Computed values

r2SCAN predicts that substitutional I in diamond cubic elemental silicon (+2 charge state with 1 unpaired e⁻) has a minimum iodine–silicon separation r_min of 2.75 Å, an I–Si stretching force constant for the nearest Si atom of 1.4 eV/Å², an interatomic distance r between I and its 2nd–4th closest Si atoms of 2.82 Å and a radial force constant kr between I and each of the 2nd to 4th closest neighbouring Si atoms of 0.4 eV/Å².